Computed values

Formula & Case & Functional & Result \\
\hline
gaseous AlH3(py) & name: trihydrido(pyridine)aluminium & ωB97M-V//ωB97X-D3(BJ) & C 2p contribution to the orbital occupied by the extra electron at the optimized anion geometry 72 %; N 2p contribution to the orbital occupied by the extra electron at the optimized anion geometry 24 %; √⟨r²⟩ of the excess-electron orbital at the anion's equilibrium structure 2.0 Å \\
gaseous PdMe2 & name: dimethylpalladium & ωB97M-V//ωB97X-D3(BJ) & C 2p contribution to the orbital occupied by the extra electron at the optimized anion geometry 41 %; Pd 4d contribution to the orbital occupied by the extra electron at the optimized anion geometry 36 %; Pd 5s contribution to the orbital occupied by the extra electron at the optimized anion geometry 12 %; contribution from outside the free atoms' occupied shells to the extra electron's orbital in the optimised anion 8 %; √⟨r²⟩ of the excess-electron orbital at the anion's equilibrium structure 1.7 Å \\